Calculated properties

With r2SCAN+rVV10, we obtain for monoclinic InYRb₂Cl₆ (P2₁/c) an energy above the ground-state hull of 35 meV per atom, an E_coh of 3.88 eV atom⁻¹ and a calculated density of 3.05 g/cm^3.